Calculated properties

orthorhombic Sn$_{2}$PbSiO$_{8}$ in No. 44 (with the lattice vectors of Sn$_{2}$GeSiO$_{8}$) was studied in hybrid DFT (HSE06), where its calculated lowest direct band-gap energy E$_{dir}$ equals 3.320 eV. orthorhombic Sr$_{2}$Au$_{3}$Ga in No. 25 was studied in MS0, where its formation energy equals -0.77 eV/atom.